B3LYP-D4/C-PCM run on first transition state in the aqueous cleavage of the Si-Si bond of SiH-Si under the dimer of a nine-atom cage cut from Si(100) and capped with H (a cluster model of silicon) by F⁻, 3 further explicit waters, etchant at 1 mol/L, direct path with no adduct; at this point: Si-F forms and Si-Si breaks finished: Si-Si distance (bond to the leaving group) = 3.310 Å, magnitude of the imaginary frequency = 105 cm-1, Si-F distance (forming bond) = 1.668 Å, angle between the forming bond and the bond to the leaving group = 75 degrees
B3LYP-D4/C-PCM run on second intermediate in the aqueous cleavage of the Si-Si bond of SiH(SiH3)2-SiH3 (a cluster model of silicon) by OH⁻, 3 further explicit waters, etchant at 1 mol/L, associative path; at this point: with the bond broken and a new group on the center finished: Si-Si distance (bond to the leaving group) = 4.039 Å, Si-O distance (new bond) = 1.672 Å, angle between the new bond and the bond to the leaving group = 48 degrees